Calculations on the (100) surface of Hf2 K1 La1 O6 in I-42m, No. 121 (t_film = 11.4 Å) with DFT-PBEsol yield a surface formation energy of 1.2 J/m^2.